DFT results

trigonal Sc2Pd3Al(10-10) surface (No. 164), 3.9 Å film | DFT-PBEsol | density of states N(E) averaged over approximately EF ± 0.2 eV: 0.736 states/eV per atom